formula	space group	method	remark	result	experiment
W<sub>2</sub>NbTa<sub>3</sub>Hf<sub>2</sub>Si<sub>4</sub>	Pm	GGA-PBEsol	-	polycrystalline longitudinal elastic wave velocity v<sub>l</sub> 5.332 km s⁻¹; speed of sound (shear waves, polycrystal) 2.954 km s⁻¹; Debye temperature derived from elastic moduli 389.4 K	-
Ni<sub>2</sub>FeCa<sub>4</sub>C<sub>5</sub>	C2/m	GGA-PBEsol	not the ground state	polycrystalline longitudinal elastic wave velocity v<sub>l</sub> 6.035 km s⁻¹; speed of sound (shear waves, polycrystal) 3.119 km s⁻¹; Debye temperature derived from elastic moduli 418.8 K	-
MnTlCs<sub>2</sub>Cl<sub>6</sub>	Fm-3m	PET-OMat-S (machine-learned potential)	-	polycrystalline longitudinal elastic wave velocity v<sub>l</sub> 2.588 km s⁻¹; speed of sound (shear waves, polycrystal) 1.200 km s⁻¹; Debye temperature derived from elastic moduli 126.7 K	-
Pd<sub>3</sub>Pt<sub>2</sub>Fe<sub>4</sub>	C2/m	GGA-PBEsol	-	polycrystalline longitudinal elastic wave velocity v<sub>l</sub> 5.087 km s⁻¹; speed of sound (shear waves, polycrystal) 2.630 km s⁻¹; Debye temperature derived from elastic moduli 368.2 K	-
InGa5P2As4	Pm	GFN1-xTB (tight binding)	-	polycrystalline longitudinal elastic wave velocity v<sub>l</sub> 4.591 km s⁻¹; speed of sound (shear waves, polycrystal) 2.437 km s⁻¹; Debye temperature derived from elastic moduli 282.3 K	-
SnNb<sub>2</sub>Ti	F-43m	MACE-MPA-0 (machine-learned potential)	-	polycrystalline longitudinal elastic wave velocity v<sub>l</sub> 5.057 km s⁻¹; speed of sound (shear waves, polycrystal) 2.073 km s⁻¹; Debye temperature derived from elastic moduli 266.3 K	-
ScMnRh2	Fm-3m	SevenNet-l3i5 (machine-learned potential)	-	polycrystalline longitudinal elastic wave velocity v<sub>l</sub> 4.913 km s⁻¹; speed of sound (shear waves, polycrystal) 2.144 km s⁻¹; Debye temperature derived from elastic moduli 289.0 K	-
PdPtNi4B2	Amm2	GGA-PBEsol	-	polycrystalline longitudinal elastic wave velocity v<sub>l</sub> 5.258 km s⁻¹; speed of sound (shear waves, polycrystal) 2.158 km s⁻¹; Debye temperature derived from elastic moduli 335.1 K	-
Zn2ZrTiSn2O10	Cm	GGA-PBEsol	-	polycrystalline longitudinal elastic wave velocity v<sub>l</sub> 6.449 km s⁻¹; speed of sound (shear waves, polycrystal) 3.107 km s⁻¹; Debye temperature derived from elastic moduli 444.2 K	-
Ta2Co6B	Fm-3m	MACE-MPA-0 (machine-learned potential)	-	polycrystalline longitudinal elastic wave velocity v<sub>l</sub> 5.813 km s⁻¹; speed of sound (shear waves, polycrystal) 3.146 km s⁻¹; Debye temperature derived from elastic moduli 464.9 K	-
LaAgInGa	F-43m	GGA-PBEsol	-	polycrystalline longitudinal elastic wave velocity v<sub>l</sub> 3.318 km s⁻¹; speed of sound (shear waves, polycrystal) 1.332 km s⁻¹; Debye temperature derived from elastic moduli 159.4 K	-
PdFr<sub>2</sub>H<sub>6</sub>	Fm-3m	PET-MAD-S 1.6 (machine-learned potential)	-	polycrystalline longitudinal elastic wave velocity v<sub>l</sub> 1.813 km s⁻¹; speed of sound (shear waves, polycrystal) 0.965 km s⁻¹; Debye temperature derived from elastic moduli 111.9 K	-
Al<sub>3</sub>GaP<sub>2</sub>Sb<sub>2</sub>	Cm	GGA-PBEsol	-	polycrystalline longitudinal elastic wave velocity v<sub>l</sub> 5.433 km s⁻¹; speed of sound (shear waves, polycrystal) 3.062 km s⁻¹; Debye temperature derived from elastic moduli 349.6 K	-
GaAl2As3	Pmn21	GGA-PBEsol	-	polycrystalline longitudinal elastic wave velocity v<sub>l</sub> 5.468 km s⁻¹; speed of sound (shear waves, polycrystal) 3.092 km s⁻¹; Debye temperature derived from elastic moduli 360.1 K	-
LiNi2Cu9	P-3m1	GGA-PBEsol	-	polycrystalline longitudinal elastic wave velocity v<sub>l</sub> 5.176 km s⁻¹; speed of sound (shear waves, polycrystal) 2.541 km s⁻¹; Debye temperature derived from elastic moduli 380.5 K	-
silver tetracyanoborate	P-43m	HSE06 hybrid DFT	-	polycrystalline longitudinal elastic wave velocity v<sub>l</sub> 4.489 km s⁻¹	-
Ba<sub>2</sub>Li<sub>4</sub>AsP<sub>3</sub>	Amm2	r2SCAN meta-GGA	-	polycrystalline longitudinal elastic wave velocity v<sub>l</sub> 5.112 km s⁻¹; speed of sound (shear waves, polycrystal) 3.261 km s⁻¹; Debye temperature derived from elastic moduli 388.4 K	-
LiBa2RuO6	Fm-3m	GGA-PBEsol	doubtful	polycrystalline longitudinal elastic wave velocity v<sub>l</sub> 5.109 km s⁻¹; speed of sound (shear waves, polycrystal) 2.821 km s⁻¹; Debye temperature derived from elastic moduli 400.9 K	-
Zr4Ta2SiC4	C2/m	GGA-PBEsol	-	polycrystalline longitudinal elastic wave velocity v<sub>l</sub> 6.405 km s⁻¹; speed of sound (shear waves, polycrystal) 3.767 km s⁻¹; Debye temperature derived from elastic moduli 512.6 K	-
AgBC4P4	P-43m	r2SCAN meta-GGA	-	polycrystalline longitudinal elastic wave velocity v<sub>l</sub> 4.257 km s⁻¹; speed of sound (shear waves, polycrystal) 1.090 km s⁻¹; Debye temperature derived from elastic moduli 123.1 K	-
MoTaTi<sub>4</sub>Zr<sub>2</sub>Ge<sub>4</sub>	I4mm	GGA-PBEsol	-	polycrystalline longitudinal elastic wave velocity v<sub>l</sub> 5.531 km s⁻¹; speed of sound (shear waves, polycrystal) 2.817 km s⁻¹; Debye temperature derived from elastic moduli 369.6 K	-
antiperovskite SnBa<sub>3</sub>O	Pm-3m	r2SCAN meta-GGA	-	polycrystalline longitudinal elastic wave velocity v<sub>l</sub> 3.726 km s⁻¹; speed of sound (shear waves, polycrystal) 2.220 km s⁻¹; Debye temperature derived from elastic moduli 228.9 K	-
cubic CaSiO3 perovskite	Pm-3m	HSE06 hybrid DFT	-	polycrystalline longitudinal elastic wave velocity v<sub>l</sub> 10.52 km s⁻¹; speed of sound (shear waves, polycrystal) 6.322 km s⁻¹; Debye temperature derived from elastic moduli 998.0 K	CaSiO3 (wollastonite, P-1): longitudinal speed of sound = 7.48 km/s, transverse speed of sound = 4.26 km/s, Debye temperature = 594 K (from elastic constants)
MoVNbSi	Ama2	GGA-PBEsol	-	polycrystalline longitudinal elastic wave velocity v<sub>l</sub> 7.031 km s⁻¹; speed of sound (shear waves, polycrystal) 3.926 km s⁻¹; Debye temperature derived from elastic moduli 535.3 K	-